When trigonal Mg6Cd2S5Te3 (P3m1, #156) (biaxially strained by -0.5% in the (0001) plane) is calculated with DFT (PBEsol), the effective mass of electrons is 0.21 m0.

We ran SCAN on AuTlCl4 (C2/m) and found that its effective mass of electrons is 0.97 m0.

When tetragonal Ag4Cl2IBr (I-4, #82) is calculated with r²SCAN+rVV10, the effective mass of electrons is 0.26 m0.

We ran TPSS on trigonal Sr2SH2 (P-3m1, #164) and found that its effective mass of electrons is 0.61 m0.

We ran DFT (LDA) on tetragonal ZnSr2F6 (I4/mmm, #139) and found that its effective mass of electrons is 0.53 m0.

We ran GLLB-SC on orthorhombic TaLiO3 (Cmmm, #65) and found that its effective mass of electrons is 0.65 m0.

We ran DFT (r2SCAN) on trigonal Ta3NaLi2O9 (P-3m1, #164) and found that its effective mass of electrons is 0.44 m0.

We ran HLE17 on orthorhombic ordered ZnSe0.5S0.5 (Pmc21, #26) and found that its effective mass of electrons is 0.20 m0.